Computed values

Within HSE06 on r²SCAN geometries, a Ga atom (bonded to 4 O; to 5 O without the defect; 2.18 Å from the defect) at an O vacancy holding one H (charge +1; as H on metal; the missing O was bonded to 1 In, 1 Ga and 2 Zn; nearest metals Zn at 1.7 Å, Zn at 1.9 Å, Ga at 2.2 Å, In at 2.5 Å and Zn at 3.1 Å) in low-density a-InGaZnO4 model with ρ = 4.75 g·cm⁻³ (remark: such values missed their lab check; a learned potential made the glass) is found to have a quadrupole coupling C_Q of ⁷¹Ga of 33.0 MHz.